Computed values

[SCAN] Co2NiCu (I4/mmm): average DOS within approximately ±0.2 eV of the Fermi level = 0.885 states/eV per atom, average band velocity magnitude at EF = 3.345 10⁵ m/s, degree of spin polarisation around EF = -67.93 %, maximum local spin moment = 1.926 μ_B
[PBE+D3(BJ)] HfGeTe4 (Cmc2_1), biaxial ε∥ = +0.75%, (010) plane: energy relative to the unstrained structure = 0.691 meV atom⁻¹, average of the two in-plane principal stresses (tension taken as positive) = 0.636 GPa
[PBE] LiCl (P63mc), -0.8% uniaxial strain along [0001]: energy relative to the unstrained structure = 0.146 meV atom⁻¹, uniaxial stress (+ tensile, − compressive) = -0.210 GPa
[MACE-MPA-0 (machine-learned potential)] HfWZr2S8 (C2/m): polycrystalline shear modulus in the Voigt-Reuss-Hill approximation = 24.40 GPa, Young's modulus (Voigt–Reuss–Hill average) = 61.10 GPa, Poisson's ratio (Hill) = 0.252, longitudinal sound velocity vl (polycrystalline) = 3.819 km/s, transverse elastic wave velocity in the polycrystal = 2.199 km/s, θD from the mean sound velocity = 259.6 K
[r2SCAN] Mg5ZnO6 (P31m), biaxial ε∥ = +3%, (10-10) plane: electron effective mass = 0.34 mₑ
[GFN1-xTB (tight binding)] SiGe (Cm), +3% biaxial strain in the (001) plane: energy relative to the unstrained structure = 18.71 meV atom⁻¹, average of the two in-plane principal stresses (tension taken as positive) = 4.091 GPa
[PBEsol] zinc-blende indium(III) phosphide, uniaxial [111] strain of +2%, laterally clamped: harmonic average of the effective mass of holes over crystal directions = 0.091 mₑ, energy relative to the unstrained structure = 3.812 meV atom⁻¹, uniaxial stress (+ tensile, − compressive) = 2.409 GPa [experimental value: unstrained InP (zincblende, F-43m): hole mass 0.6 m_e]
[PET-OMat-S (machine-learned potential)] HfZr2TiN4 (Pmm2): polycrystalline shear modulus in the Voigt-Reuss-Hill approximation = 134.3 GPa, Young's modulus (Voigt–Reuss–Hill average) = 337.4 GPa, Poisson's ratio (Hill) = 0.256, longitudinal sound velocity vl (polycrystalline) = 6.968 km/s, transverse elastic wave velocity in the polycrystal = 3.990 km/s, θD from the mean sound velocity = 585.8 K
[RPBE+SOC] germanium antimonide (Fm-3m), biaxial ε∥ = +1%, (001) plane: average band velocity magnitude at EF = 13.52 10⁵ m/s
[PW91] TaVN2 (P-6), +1.5% [1-100] uniaxial strain: calculated E_gap = 0.0 eV
[r2SCAN] parkerite-type Pd3Bi2Se2: average DOS within approximately ±0.4 eV of the Fermi level = 0.305 states/eV per atom
[PBE] ordered Sn0.25Si0.25Ge0.5 (P-4m2): polycrystalline shear modulus in the Voigt-Reuss-Hill approximation = 37.54 GPa, Young's modulus (Voigt–Reuss–Hill average) = 92.05 GPa, single-crystal elastic constant C11 = 109.8 GPa, single-crystal elastic constant C12 = 22.08 GPa, single-crystal elastic constant C13 = 36.58 GPa, single-crystal elastic constant C33 = 94.14 GPa
[vdW-DF-C09] MgZn2O3 (P3m1), +1.5% biaxial strain in the (0001) plane: electron effective mass = 0.21 mₑ
[PBEsol] TaRuSe4 (P2_1/c): ΔEf = -0.4 eV per atom
[r2SCAN] cubic sodium tetraselenoantimonate (remark: without LO-TO splitting): highest-frequency Γ mode without LO–TO splitting = 254 1/cm
[PBEsol] RuCo2Cu (Imm2), -1.5% [010] uniaxial strain: average DOS within approximately ±0.2 eV of the Fermi level = 1.277 states/eV per atom, average band velocity magnitude at EF = 2.115 10⁵ m/s, degree of spin polarisation around EF = -8.05 %, maximum local spin moment = 1.258 μ_B, energy relative to the unstrained structure = 2.559 meV atom⁻¹, uniaxial stress (+ tensile, − compressive) = -4.866 GPa
[r2SCAN] ordered Ge1.5Si1.5N4 (Imm2), (100)-plane biaxial strain: +2.25%, cell clamped out of plane: harmonic average of the effective mass of holes over crystal directions = 0.771 mₑ, energy relative to the unstrained structure = 19.14 meV atom⁻¹, average of the two in-plane principal stresses (tension taken as positive) = 14.83 GPa
[r2SCAN] Pb2NCl (P-4m2): average DOS within approximately ±0.2 eV of the Fermi level = 0.417 states/eV per atom, average band velocity magnitude at EF = 3.658 10⁵ m/s
[r2SCAN] Pb2ZrTiO6 (P4mm): polycrystalline shear modulus in the Voigt-Reuss-Hill approximation = 46.47 GPa, Young's modulus (Voigt–Reuss–Hill average) = 121.9 GPa, total energy with respect to the Cm structure = -7.57 meV atom⁻¹, Poisson's ratio (Hill) = 0.311, longitudinal sound velocity vl (polycrystalline) = 4.657 km/s [experimental value: PbZr0.5Ti0.5O3 (alloy): shear modulus 30 GPa (ceramic, sample possibly porous)]
[PBEsol] La3AlC (Pm-3m), +1.2% shear strain between [110] and [001]: calculated E_gap = 0.0 eV
[PBEsol] Mn2AlP3 (P-6m2), external pressure of 9 GPa: average volume per atom = 13 Å³/atom
[PET-OMAD-S (machine-learned potential)] Sn2ZrTiO6 (P4/mmm): average volume per atom = 13 Å³/atom
[PBEsol] hafnium disulphide (P4_2/mnm): calculated direct band gap = 0.277 eV
[PBE] Ag2PdSn (Pm): cell parameter a = 5.221 Å, unit-cell parameter b = 4.748 Å, lattice parameter c = 5.894 Å, ρ = 10.02 g/cm³, average nearest-neighbour interatomic distance = 2.886 Å, lattice parameter β (conventional cell) = 90.45 degrees
[rev-vdW-DF2] MoTeO6 (Pmn2_1), biaxial ε∥ = -1.5%, (010) plane: cell parameter a = 3.723 Å, lattice parameter c = 3.751 Å, ρ = 5.512 g/cm³, average nearest-neighbour interatomic distance = 1.839 Å, shortest O–neighbor distance in the first coordination shell = 1.683 Å, distance from O to its farthest first-shell neighbor = 1.986 Å
[PET-MAD-S 1.6 (machine-learned potential)] ordered Hf0.5Zr0.5O2, freestanding sheet, uniaxial strain of +2% in the sheet plane, transverse to the shortest primitive vector, no Poisson relaxation (remark: without LO-TO splitting): highest-frequency Γ mode without LO–TO splitting = 643 1/cm
[PBE] Si3C (P3m1), external pressure of 1.5 GPa: calculated E_gap = 0.0 eV
[WC] rhombohedral indium sesquioxide: calculated direct band gap = 1.143 eV [experimental value: In2O3 (Ia-3): optical gap 3.75 eV (direct, undoped)]
[r2SCAN] Ti2IrNiSi2 (P2_1/m), uniaxial [001] strain of +1.5%, laterally clamped (remark: doubtful: the average over energy may be far from the value at the Fermi level itself, and can even change the other way): average DOS within approximately ±0.4 eV of the Fermi level = 0.618 states/eV per atom
[LDA] FeCo (Pm-3m), on the lattice of TiCo: total magnetic moment per atom = 2.3 Bohr magnetons per atom [experimental value: unstrained FeCo (CsCl type (B2), Pm-3m): saturation moment per atom 2.35 μB (atomically ordered)]
[PBE+D3(BJ)] SnPtS2Se2 (Pm), external pressure of 2 GPa: lowest zone-center optical phonon frequency (negative if imaginary) = 94.45 1/cm
[r2SCAN] LiAuCl2 (R-3m), using the LiAgCl2 cell parameters: average nearest-neighbour interatomic distance = 2.632 Å, average distance from the Au site to its 6 nearest neighbors = 2.783 Å